Simulation summary

Within r2SCAN, VRu4Si3 (No. 123) is found to have a mean Bader charge (V) of 1.18 e, a mean Bader charge (Ru) of -0.82 e and a mean Bader charge (Si) of 0.70 e. KCmS4 (No. 125) was studied in r2SCAN, where its hole mass (in the ab plane) equals 0.44 m_e. Within r2SCAN+U, LiCuMn2O6 (No. 8) is found to have a quadrupole coupling size (Cu) of 79.0 MHz and a highest NQR line (Cu) of 40.0 MHz. C14H10O2N2Br2 (No. 2) was studied in r2SCAN + SOC, where its valence spin splitting equals 0.00 meV, its valence spin splitting coefficient α equals 0.00 eV Å, its conduction spin splitting equals 0.00 meV and its conduction spin splitting coefficient α equals 0.00 eV Å. Within r2SCAN, Ca3Ag2Sn (P-3m1) is found to have a reflectance (450 nm) of 47 %, a reflectance (550 nm) of 48 %, a reflectance (633 nm) of 56 % and a reflectance (650 nm) of 58 %. Within r2SCAN+rVV10, Ba2Mg2As3 (No. 12) is found to have a distance to the next valence band of 0.43 eV. Within r2SCAN, Mg3PdO2(BO3)2 (No. 12) is found to have an electrons per atom (filled shells, Pd 4d) of 7.9, a band centre from the valence band top (filled shells, Pd 4d) of -3.66 eV, an electrons per atom (filled shells, B 2p) of 1.0, a band centre from the valence band top (filled shells, B 2p) of -4.66 eV, an electrons per atom (filled shells, O 2p) of 5.1 and a band centre from the valence band top (filled shells, O 2p) of -3.14 eV. Ba(BF4)F (Pmn21) was studied in HSE06, where its theoretical least direct gap equals 10.04 eV and its theoretical band gap with spin-orbit coupling equals 10.00 eV.